Calculated properties

transition-state theory on r²SCAN+rVV10 run on dried amorphous SiO2, with strained, exposed Si and 1.4 free OH per nm², reaction O-H* + Hf(MeCp)2Me(OMe) → O-Hf(MeCp)2Me* + MeOH (Hf(MeCp)2Me(OMe) = methoxo(methyl)bis(methylcyclopentadienyl)hafnium), 1.45 nm² cell, gas at 10 Pa (remark: this method missed its lab check on sticking probabilities; one patch of a glass that a learned potential made; the slab has a lower form; with estimated vibrations) finished: log10(A / s⁻¹) for the reaction from the adsorbed state at 250 °C = 12.9, log10 of the forward rate constant from the adsorbed state (s⁻¹) at 250 °C = -0.9
rev-vdW-DF2//r²SCAN+rVV10 run on bare (110) face of tungsten, reaction [C4H9S]* + SiH(NMe2)3 → NMe2* + [C4H9S]SiH(NMe2)2 (SiH(NMe2)3 = tris(dimethylamino)silane) at a full inhibitor layer of butanethiol (bound by BuSH → C4H9S* + ½ H2; 6.1 per nm²), cell footprint 1.48 nm² (remark: not checked against measurements; from a constrained structure, not a true saddle) finished: transition-state energy relative to the separated reactants = 9.59 eV, transition-state energy relative to the adsorbed state = 10.00 eV
transition-state theory on rev-vdW-DF2//r²SCAN+rVV10 run on clean TiN(100), reaction SiMe2(C2H4CF3)(NMe2) → SiMe2(C2H4CF3)* + NMe2* (SiMe2(C2H4CF3)(NMe2) = (dimethylamino)dimethyl(3,3,3-trifluoropropyl)silane), at a gas pressure of 10 Pa, in a 1.16 nm² simulation cell (remark: this method missed its lab check on sticking probabilities; with estimated vibrations) finished: log10 of the forward rate constant from the adsorbed state (s⁻¹) at 250 °C = 1.4
HSE06-D3(BJ)//r²SCAN+rVV10 run on a-HfO₂ with an OH site density of 6.7 sites/nm², reaction Hf(NO3)4 → Hf(NO3)3* + NO3* at a full inhibitor layer of aniline (bound by aniline + OH* → C6H6N* + H2O; 4.2 per nm²), cell footprint 1.19 nm² (remark: not checked against measurements; a higher saddle may lie on the way; from a constrained structure, not a true saddle; one patch of a glass that a learned potential made) finished: transition-state energy relative to the separated reactants = 2.53 eV, TS energy on the inhibited surface relative to that on the uninhibited surface, each at its best site = 4.81 eV
rev-vdW-DF2//r²SCAN+rVV10 run on bare (0001) face of ruthenium, reaction CoCp2 → C10H9Co* + H* (by C-H scission; CoCp2 = bis(cyclopentadienyl)cobalt) at a full inhibitor layer of acetylacetone (enol) (bound by Hacac → C5H7O2* + ½ H2; 2.5 per nm²), cell footprint 1.57 nm² (remark: not checked against measurements; the inhibitors move aside, over an unknown barrier) finished: ΔE, separated reactants → adsorbed products = -0.50 eV
r²SCAN+rVV10 run on bare (111) face of copper, reaction Ru(EtCp)2 → C14H17Ru* + H* (by C-H scission; Ru(EtCp)2 = bis(ethylcyclopentadienyl)ruthenium) at a full inhibitor layer of butanoic acid (bound by nPrCOOH → C4H7O2* + ½ H2; 6.1 per nm²), less one molecule per cell,, cell footprint 1.48 nm² (remark: an unconfirmed saddle; the inhibitors move aside, over an unknown barrier) finished: partial charge of the reacting C atom at the transition state from Bader analysis = -0.16 e, partial charge of the reacting H atom at the transition state from Bader analysis = -0.14 e